Simulation summary

1. ordered Sr0.25Ba0.75Au in P3m1, No. 156: DFT-HSE06 near-Fermi-level density of states (DOS, window half-width ≈ 0.2 eV) 0.466 states/eV per atom, Voigt–Reuss–Hill shear modulus 6.54 GPa, Hill-averaged Young's modulus 17.65 GPa, stiffness matrix element C11 47.06 GPa, stiffness matrix element C12 31.47 GPa, stiffness matrix element C13 8.37 GPa